{"formula": "orthorhombic AgAuSe", "sg": "Cmcm", "xc": "DFT-r2SCAN", "calculated lowest direct bandgap including spin-orbit interaction [eV]": 0.65}
{"formula": "Ti3Ni4Sb4", "sg": "I-42m", "xc": "DFT-r2SCAN", "calculated lowest direct bandgap including spin-orbit interaction [eV]": 0.99}
{"formula": "rhombohedral Tl2PbHgBr6", "sg": "R3", "xc": "r2SCAN+rVV10", "calculated lowest direct bandgap including spin-orbit interaction [eV]": 2.00}
{"formula": "monoclinic Cs3AlTe3", "sg": "P2_1/c", "xc": "r2SCAN+rVV10", "calculated lowest direct bandgap including spin-orbit interaction [eV]": 2.58}
{"formula": "triclinic SrZnSn(PO4)2", "sg": "P-1", "xc": "DFT-r2SCAN", "calculated lowest direct bandgap including spin-orbit interaction [eV]": 3.84}
{"formula": "monoclinic ordered AgAlTe0.5Se1.5", "sg": "C2", "xc": "r2SCAN+rVV10", "calculated lowest direct bandgap including spin-orbit interaction [eV]": 1.62}
{"formula": "InGaHfCl6", "sg": "P312", "xc": "r2SCAN+rVV10", "calculated lowest direct bandgap including spin-orbit interaction [eV]": 3.03}
{"formula": "monoclinic Tl2Ti4O9", "sg": "C2/m", "xc": "DFT-r2SCAN", "calculated lowest direct bandgap including spin-orbit interaction [eV]": 3.25}